Calculated properties

Q: What does GGA-PBEsol give for Mg3S2Te [P63mc]?
A: The elastic constant C13 is 36.05 GPa, the elastic constant C33 is 64.90 GPa, the elastic constant C44 is 12.92 GPa, the Poisson's ratio (Hill average) is 0.362, the longitudinal speed of sound in a polycrystal is 4.858 km/s and the transverse speed of sound in a polycrystal is 2.258 km/s.

Q: What does GGA-PBEsol give for RuFe2AlC [P4/mmm]?
A: The elastic constant C13 is 19.84 GPa, the elastic constant C33 is 428.6 GPa, the elastic constant C44 is 89.96 GPa, the largest spin moment on one atom is 1.434 μB, the magnetocrystalline anisotropy (positive for an easy axis) is -0.040 meV/atom and the magnetocrystalline anisotropy per volume (positive for an easy axis) is -0.580 MJ/m³.

Task: estimate the GGA-PBEsol result for RuNi2Pt2Pd [P4/mmm].
Answer: elastic constant C13 203.4 GPa, elastic constant C33 313.9 GPa, elastic constant C44 148.2 GPa, largest spin moment on one atom 0.557 μB, Poisson's ratio (Hill average) 0.304 and longitudinal speed of sound in a polycrystal 5.201 km/s

Q: What does GGA-PBEsol give for ordered Cd0.8Zn0.2S [I-4m2]?
A: The elastic constant C13 is 57.60 GPa, the elastic constant C33 is 82.05 GPa, the elastic constant C44 is 28.53 GPa, the Poisson's ratio (Hill average) is 0.362, the longitudinal speed of sound in a polycrystal is 4.380 km/s and the transverse speed of sound in a polycrystal is 2.039 km/s.

Q: What does r²SCAN give for CaSn2S3 [P-3m1]?
A: The elastic constant C13 is 44.37 GPa, the elastic constant C33 is 94.02 GPa, the elastic constant C44 is 47.17 GPa, the Poisson's ratio (Hill average) is 0.261, the longitudinal speed of sound in a polycrystal is 4.980 km/s and the transverse speed of sound in a polycrystal is 2.833 km/s.

Q: What does GGA-PBEsol give for ordered Sr0.75Ca0.25S [P4/mmm]?
A: The elastic constant C13 is 19.60 GPa, the elastic constant C33 is 126.3 GPa, the elastic constant C44 is 27.25 GPa, the Poisson's ratio (Hill average) is 0.233, the longitudinal speed of sound in a polycrystal is 5.430 km/s and the transverse speed of sound in a polycrystal is 3.203 km/s.

Q: What does GGA-PBEsol give for ordered Tl2Cd0.5Hg0.5SiSe4 [P-42m]?
A: The elastic constant C13 is 18.85 GPa, the elastic constant C33 is 75.08 GPa, the elastic constant C44 is 9.12 GPa, the median energy of the optical transitions is 3.905 eV, the Poisson's ratio (Hill average) is 0.332 and the longitudinal speed of sound in a polycrystal is 2.538 km/s.

Q: What does LDA give for K2Na2PoSe [P4/nmm]?
A: The elastic constant C13 is 17.53 GPa, the elastic constant C33 is 36.34 GPa, the elastic constant C44 is 10.47 GPa, the Poisson's ratio (Hill average) is 0.284, the longitudinal speed of sound in a polycrystal is 3.187 km/s and the transverse speed of sound in a polycrystal is 1.749 km/s.

Task: estimate the HSE result for Fe6GaTl [P4/mmm] (remark: doubtful: it relaxed to a cell whose proportions differ from the given one's by over 8%).
Answer: elastic constant C13 102.6 GPa, elastic constant C33 139.8 GPa, elastic constant C44 63.37 GPa, largest spin moment on one atom 3.175 μB and Poisson's ratio (Hill average) 0.332

Q: What does r²SCAN give for Hf2RuPdP2 [P-4m2]?
A: The elastic constant C13 is 143.7 GPa, the elastic constant C33 is 206.8 GPa, the elastic constant C44 is 70.60 GPa, the Poisson's ratio (Hill average) is 0.356, the longitudinal speed of sound in a polycrystal is 4.931 km/s and the transverse speed of sound in a polycrystal is 2.333 km/s.

Q: What does r²SCAN give for Rh3Ag2In [P4/mmm]?
A: The elastic constant C13 is 148.7 GPa, the elastic constant C33 is 174.3 GPa, the elastic constant C44 is 101.6 GPa, the largest spin moment on one atom is 1.065 μB and the Poisson's ratio (Hill average) is 0.364.

Task: estimate the r²SCAN result for CrFe5Ga2 [I4/mmm] (remark: doubtful: it relaxed to a cell whose proportions differ from the given one's by over 8%).
Answer: elastic constant C13 95.94 GPa, elastic constant C33 270.5 GPa, elastic constant C44 89.30 GPa, largest spin moment on one atom 2.787 μB, Poisson's ratio (Hill average) 0.322 and longitudinal speed of sound in a polycrystal 5.309 km/s

Task: estimate the BLYP result for L10 VIr [P4/mmm].
Answer: elastic constant C13 187.8 GPa, elastic constant C33 384.0 GPa, elastic constant C44 116.8 GPa, Poisson's ratio (Hill average) 0.321, longitudinal speed of sound in a polycrystal 5.183 km/s and transverse speed of sound in a polycrystal 2.660 km/s

Task: estimate the GGA-PBEsol result for NbIr [P4/mmm].
Answer: elastic constant C13 216.2 GPa, elastic constant C33 468.1 GPa, elastic constant C44 149.1 GPa, Poisson's ratio (Hill average) 0.319, longitudinal speed of sound in a polycrystal 5.384 km/s and transverse speed of sound in a polycrystal 2.776 km/s

Q: What does GGA-PBEsol give for HfTiNbSn [P4mm]?
A: The elastic constant C13 is 97.15 GPa, the elastic constant C33 is 189.2 GPa, the elastic constant C44 is 75.40 GPa, the Poisson's ratio (Hill average) is 0.316, the longitudinal speed of sound in a polycrystal is 4.581 km/s and the transverse speed of sound in a polycrystal is 2.374 km/s.

Q: What does GGA-PBEsol give for CrRuCo4Al2 [R-3m]?
A: The elastic constant C13 is 117.5 GPa, the elastic constant C33 is 419.1 GPa, the elastic constant C44 is 80.35 GPa, the largest spin moment on one atom is 1.630 μB, the Poisson's ratio (Hill average) is 0.313 and the longitudinal speed of sound in a polycrystal is 6.531 km/s.

Task: estimate the GGA-PBEsol result for ZrHg2Sb [I-4m2].
Answer: elastic constant C13 70.00 GPa, elastic constant C33 147.3 GPa, elastic constant C44 29.82 GPa, Poisson's ratio (Hill average) 0.340, longitudinal speed of sound in a polycrystal 3.507 km/s and transverse speed of sound in a polycrystal 1.728 km/s

Q: What does GGA-PBEsol give for Zr2Pt2GaBi [I-42d]?
A: The elastic constant C13 is 105.9 GPa, the elastic constant C33 is 201.8 GPa, the elastic constant C44 is 65.50 GPa, the Poisson's ratio (Hill average) is 0.317, the longitudinal speed of sound in a polycrystal is 4.373 km/s and the transverse speed of sound in a polycrystal is 2.264 km/s.

Task: estimate the GGA-PBEsol result for MnCo2In3 [P4/mmm].
Answer: elastic constant C13 107.2 GPa, elastic constant C33 141.8 GPa, elastic constant C44 86.17 GPa, largest spin moment on one atom 3.085 μB, Poisson's ratio (Hill average) 0.304 and longitudinal speed of sound in a polycrystal 4.534 km/s

Q: What does HSE give for Ca3SeTe2 [P-3m1] (using the Ca3STe2 cell parameters)?
A: The elastic constant C13 is 34.66 GPa, the elastic constant C33 is 80.66 GPa, the elastic constant C44 is 39.18 GPa, the Poisson's ratio (Hill average) is 0.245, the longitudinal speed of sound in a polycrystal is 4.582 km/s and the transverse speed of sound in a polycrystal is 2.662 km/s.

Q: What does GAM give for HfTiMoPd [P4mm]?
A: The elastic constant C13 is 101.0 GPa, the elastic constant C33 is 237.9 GPa, the elastic constant C44 is 74.61 GPa, the Poisson's ratio (Hill average) is 0.293, the longitudinal speed of sound in a polycrystal is 4.908 km/s and the transverse speed of sound in a polycrystal is 2.654 km/s.

Task: estimate the HSE result for Sr2AsBr [R-3m].
Answer: elastic constant C13 16.16 GPa, elastic constant C33 41.11 GPa, elastic constant C44 15.12 GPa, Poisson's ratio (Hill average) 0.246, longitudinal speed of sound in a polycrystal 3.569 km/s and transverse speed of sound in a polycrystal 2.070 km/s

Q: What does GGA-PBEsol give for AuPb [P63/mmc]?
A: The elastic constant C13 is 58.94 GPa, the elastic constant C33 is 131.2 GPa, the elastic constant C44 is 25.68 GPa, the Poisson's ratio (Hill average) is 0.390, the longitudinal speed of sound in a polycrystal is 2.681 km/s and the transverse speed of sound in a polycrystal is 1.137 km/s.

Q: What does r²SCAN give for FeRh2In3 [P4/mmm] (remark: not the ground state)?
A: The elastic constant C13 is 114.1 GPa, the elastic constant C33 is 169.4 GPa, the elastic constant C44 is 76.05 GPa, the largest spin moment on one atom is 2.708 μB and the Poisson's ratio (Hill average) is 0.361.

Q: What does GGA-PBEsol give for K4CdAs2 [R-3m]?
A: The elastic constant C13 is 7.40 GPa, the elastic constant C33 is 38.44 GPa, the elastic constant C44 is 4.92 GPa, the Poisson's ratio (Hill average) is 0.288, the longitudinal speed of sound in a polycrystal is 3.147 km/s and the transverse speed of sound in a polycrystal is 1.716 km/s.

Task: estimate the GGA-PBEsol result for LiNbS2 [P-6m2].
Answer: elastic constant C13 35.63 GPa, elastic constant C33 170.4 GPa, elastic constant C44 4.78 GPa and Poisson's ratio (Hill average) 0.354

Task: estimate the GGA-PBEsol result for RbKPb2Sb2 [P3m1].
Answer: elastic constant C13 13.22 GPa, elastic constant C33 25.87 GPa, elastic constant C44 12.20 GPa, Poisson's ratio (Hill average) 0.268, longitudinal speed of sound in a polycrystal 2.479 km/s and transverse speed of sound in a polycrystal 1.396 km/s

Task: estimate the r²SCAN result for RhPdIn2 [P4/mmm] (input structure: variant 2 in space group P4/mmm).
Answer: elastic constant C13 142.9 GPa, elastic constant C33 161.2 GPa, elastic constant C44 70.47 GPa, energy relative to the P4/mmm (form 1) structure -5.27 meV/atom, Poisson's ratio (Hill average) 0.385 and longitudinal speed of sound in a polycrystal 4.317 km/s

Task: estimate the HSE12s result for ordered EuZnGe0.5Sn0.5 [P-6m2] (remark: doubtful: it relaxed to a cell whose proportions differ from the given one's by over 8%).
Answer: elastic constant C13 24.38 GPa, elastic constant C33 47.04 GPa, elastic constant C44 33.88 GPa, largest spin moment on one atom 7.015 μB, Poisson's ratio (Hill average) 0.189 and longitudinal speed of sound in a polycrystal 3.661 km/s

Q: What does GGA-PBEsol give for Ag3Mn3VS8 [R-3m]?
A: The elastic constant C13 is 60.02 GPa, the elastic constant C33 is 108.5 GPa, the elastic constant C44 is 5.29 GPa, the largest spin moment on one atom is 3.219 μB and the Poisson's ratio (Hill average) is 0.393.

Task: estimate the GGA-PBEsol result for Ca2MgO3 [P-3m1].
Answer: elastic constant C13 67.67 GPa, elastic constant C33 252.7 GPa, elastic constant C44 86.20 GPa, Poisson's ratio (Hill average) 0.235, longitudinal speed of sound in a polycrystal 8.209 km/s and transverse speed of sound in a polycrystal 4.830 km/s

Task: estimate the rVV10 result for CdAt2 [R-3m].
Answer: elastic constant C13 12.43 GPa, elastic constant C33 27.20 GPa, elastic constant C44 5.79 GPa and Poisson's ratio (Hill average) 0.322